We ran HSE06 on r²SCAN+rVV10 geometries on a 5-layer stack of WS2 in AbA CaC BcB CaC AbA stacking (sites lettered from the bottom, anions in capitals) (remark: not checked against measurements) and found that its valence band maximum relative to the vacuum above (at Γ) is -5.581 eV, its share of the valence band maximum on layer 1 from the bottom is 8 %, its share of the valence band maximum on layer 2 from the bottom is 26 %, its share of the valence band maximum on layer 3 from the bottom is 32 %, its share of the valence band maximum on layer 4 from the bottom is 26 % and its share of the valence band maximum on layer 5 from the bottom is 8 %.
When interstitial H near the interface of pseudomorphic Ge on Si(001) (2.7 Å into the Si from interface 1, bonded to 1 Ge + 1 Si at charge +1, bonded to 1 Si at charge -1) is calculated with HISS (remark: one site in one model; one charge is only metastable; its depth differs with its charge; the same calculation in HSE06 missed its lab check), the transition level above valence band of Ge (+1/-1) is -0.04 eV.
When gas-phase NH2 elimination from Sn(NH2)⁺ leaving bare Sn⁺ is calculated with ωB97M-V//ωB97X-D3(BJ) (remark: not checked against measurements), the dissociation energy at 0 K is 3.48 eV.
When substitutional Mg at the Si site 0.6 Å below the Co/Si-terminated CoSi(100) surface is calculated with r²SCAN+rVV10 on rescaled rev-vdW-DF2 geometries (remark: the same calculation in rev-vdW-DF2 missed its lab check on pure metals; the slab may have a lower magnetic state), the segregation energy (from the like site 4.4 Å deep, negative if this site is favored) is -0.40 eV.
When the R3m phase of InGaZnO4 with aluminum impurities occupying 4% of the indium lattice sites (4.9×10²⁰ per cm³) (crystal with Ga and Zn in separate layers, periodic array of neutral dopants, at the undoped r2SCAN lattice, no spin-orbit coupling) is calculated with LAK on r²SCAN geometries (remark: not checked against measurements), the dopant scattering potential for electrons (rms matrix element times cell volume, between states 0.50 Å⁻¹ apart and 0.80 eV from the band edge) is 32 eV Å³.
When the initial uptake of bis(diethylamino)silane after the inhibitor aniline (100 Pa; a layer with a one-molecule gap in each cell wherever it stays) on W(110) (clean) vs. a-SiO2 (4.1 OH nm⁻²) (precursor at 10 Pa) is calculated with transition-state theory on optB88-vdW//r²SCAN+rVV10 (no better than guessing on published processes) (remark: r2SCAN+rVV10 missed its lab check on sticking probabilities; first steps on ideal surfaces, not a film's selectivity; one patch of a glass that a learned potential made; the reference surface relaxed to a lower form; the slab has a lower form; this approach missed its lab check on selectivity; uptake on W(110) may be too high), the log10 of the uptake rate on W(110) over that on SiO2 (150 °C) is 0.0, the log10 of the uptake rate on W(110) over that on SiO2 (250 °C) is 0.0 and the log10 of the uptake rate on W(110) over that on SiO2 (350 °C) is 0.3.
When polar orthorhombic (Pca21) HfO2 with Al on 6.25% of the cation sites and compensating vacancies on 1.56% of the O sites ((001) film at -2% biaxial strain, one quasi-random Hf30Al2O63 cell, uniform polarization reversal with oxygen crossing the cation planes, through Pbcm) is calculated with DFT-PBEsol (remark: the same calculation in r2SCAN+rVV10 missed its lab check; real films switch at far lower fields), the intrinsic coercive field from the path's steepest slope (forward) is 17.8 MV/cm and the intrinsic coercive field from the path's steepest slope (backward) is 14.9 MV/cm.
We ran DFT-r2SCAN on an In atom (bonded to 5 O and 1 H; to 5 O without the defect; 2.07 Å from the defect) at interstitial H (charge -1; as H on metal; nearest metals In at 1.8 Å, In at 2.1 Å, In at 3.1 Å, In at 3.5 Å and In at 3.7 Å) in amorphous In-Ga oxide (In:Ga = 3:1) (remark: such values missed their lab check, which had only other elements; a learned potential made the glass; usually not the lowest form at this charge) and found that its quadrupole coupling C_Q of ¹¹⁵In is -138 MHz and its field-gradient asymmetry η is 0.74.
We ran transition-state theory on HSE06-D3(BJ)//r²SCAN+rVV10 on MoOCl4 adsorbed on a full inhibitor layer of bis(dimethylamino)dimethylsilane (bound by SiMe2(NMe2)2 + H* → SiC4H12N* + C2H7N; 1.8 per nm²), less one molecule per cell, on amorphous Al2O3 with 7.2 OH/nm² (1.11 nm² cell) (remark: not checked against measurements; one patch of a glass that a learned potential made; the slab has a lower form; with estimated vibrations) and found that its Arrhenius activation energy of molecular desorption (400 °C) is 1.29 eV, its log10 of the rate constant of molecular desorption in s⁻¹ (250 °C) is 5.2, its log10 of the rate constant of molecular desorption in s⁻¹ (400 °C) is 8.0 and its log10 of the rate constant of molecular desorption in s⁻¹ (550 °C) is 9.7.
We ran rev-vdW-DF2 on an ordered monolayer of the carboxylic acid C9H18O2 (R-COOH → RCOO* + H*, R = octyl, H* on a surface anion) on bare monoclinic ZrO2(-111) (2.25 molecules per nm², 1 per cell) and found that its number of gauche bonds in the tails is 0 per cell, its mean number of bonds to the surface is 2 per molecule and its mean bond length from the molecule's O to the surface's Zr is 2.21 Å.
We ran PBEsol on HSE06 geometries on the model's 40 As atoms bonded to four Ga in the GaAs in a stack of pseudomorphic AlAs on GaAs(001) (remark: atoms' shifts narrowly missed their lab check; one small model of the interface) and found that its mean initial-state As 3d binding-energy shift (relative to the mean line inside the GaAs) is 0.00 eV, its lowest initial-state As 3d binding-energy shift (relative to the mean line inside the GaAs) is -0.01 eV and its highest initial-state As 3d binding-energy shift (relative to the mean line inside the GaAs) is 0.01 eV.
We ran ωB97M-V/SMD//B3LYP-D4 on the second transition state in the aqueous cleavage of the Si-O bond of Si(OH)2F-OSiH3 (a cluster model of SiO2) by H2O2 (keeping its O-O bond) (3 further explicit waters, etchant at 1 mol/L, associative path; at this point: H transfer) and found that its Si-O Wiberg bond order (bond to the leaving group) is 0.43, its intrinsic atomic orbital charge on the central Si is 1.91 e and its intrinsic atomic orbital charge on the leaving O is -0.92 e.
When the clean AlN(10-10) surface with an adsorbed Cu_2 cluster (lowest form found, unreacted with the surface) is calculated with DFT-PBEsol (remark: the same calculation in r2SCAN+rVV10 missed its lab check; the flat form isn't level), the binding energy per atom against isolated adatoms (positive if bound) is 0.50 eV, the energy to detach one atom as an isolated adatom is 0.99 eV, the energy per atom relative to the bulk metal is 1.19 eV and the binding energy per atom against free atoms (positive if bound) is 2.89 eV.
We ran r²SCAN ΔSCF on r²SCAN+rVV10 geometries on a C atom (in C8H13Pt; bonded to 3 H and C) of reacted Pt(MeCp)Me3 (split into C8H13Pt (on Si) and CH3 (on Si)) on pristine NiSi(010) in the Pnma setting with b as the smallest lattice parameter (coverage 0.89 per nm²) (remark: not checked against measurements; the thin slab distorts; the surface is metastable, as it has a lower form; other products may be lower; the hole is probably overscreened in this small cell; a charge-transfer final state, so the main line may lie higher) and found that its core-level C 1s binding-energy shift (relative to C bonded to 3 H and C in gaseous Pt(MeCp)Me3, after adding the adsorbate-free surface's work function) is -0.27 eV and its final-state (screening) part of the C 1s shift (relative to C bonded to 3 H and C in gaseous Pt(MeCp)Me3, after adding the adsorbate-free surface's work function) is -1.31 eV.
We ran LAK ΔSCF on r²SCAN geometries on an In atom (with a share of the trapped electrons; neighbours O at 2.08, 2.17, 2.19 and 2.20 Å; nearest metal In at 2.92 Å; 2.45 Å from the defect) at an O vacancy holding one H (charge -1; as H on metal; the missing O was bonded to 4 In; nearest metals In at 2.2 Å, In at 2.4 Å, In at 2.5 Å, In at 2.6 Å and In at 2.6 Å) in a-InGaZnO (In:Ga:Zn = 10:1:1) (remark: not checked against measurements; a learned potential made the glass; it may ionize in a larger cell; metals trap two of the electrons, and in HSE06 such forms are almost never as stable as charge +1; without the cell's charged background, about 0.2 eV higher per unit of positive charge) and found that its core-level In 3d binding-energy shift (relative to its element's mean in the defect-free film) is -0.33 eV.
We ran ωB97M-V//ωB97X-D3(BJ) on gaseous SnBr2I (name: dibromoiodotin) and found that its Br 4p share of the extra electron's orbital in the relaxed anion is 29 %, its Sn 5s share of the extra electron's orbital in the relaxed anion is 24 %, its I 5p share of the extra electron's orbital in the relaxed anion is 24 %, its Sn 5p share of the extra electron's orbital in the relaxed anion is 21 % and its root-mean-square radius of the extra electron's orbital in the relaxed anion is 2.5 Å.